First-principles data

* wurtzite Zn0.67Mg0.33O with uncompensated vacancies on 6.25% of the O sites, stress-free, one quasi-random Zn32Mg16O45 cell: DFT (r2SCAN) (remark: not checked against measurements) lattice constant a 3.217 Å, lattice constant c 5.111 Å
* h-BN-like AlN with 16.7% Lu substitution on the cation sublattice, layers constrained to be planar, on a wurtzite-phase (0001) template at -1% epitaxial strain, single quasirandom Al40Lu8N48 supercell: r2SCAN+rVV10 (remark: not checked against measurements) lattice constant a 3.175 Å, lattice constant c 4.628 Å
* perovskite (BaTiO3)_8 containing 1 Ti-site Al and 1 O-site F, minimum-energy configuration among those sampled, fully optimized, Cm symmetry, a ≤ b ≤ c in pseudocubic notation: DFT (PBEsol) (remark: not checked against measurements) lattice constant a 3.947 Å, lattice constant b 3.947 Å, lattice constant c 4.042 Å, volume per formula unit 62.96 Å³, mean bond angle at the anions that join octahedra 174.4 degrees, largest deviation of a cell angle from 90° 0.1 degrees
* rutile-structured TiO2, (001) film strained 25% of the way to the lattice of SnO2, space group I212121, the ideal rutile cell's axes a ≤ b: DFT (PBEsol) (remark: not checked against measurements; its symmetry isn't settled) lattice constant a 4.637 Å, lattice constant b 4.637 Å, lattice constant c 2.924 Å, volume per formula unit 31.44 Å³